Simulation summary

We ran HSE12s on In2Sc3GaN6 (space group Pm) and found that its calculated smallest direct gap is 2.811 eV.
We ran OFR2 on monoclinic Na2YAsO4 (space group P2/m) and found that its calculated smallest direct gap is 1.947 eV.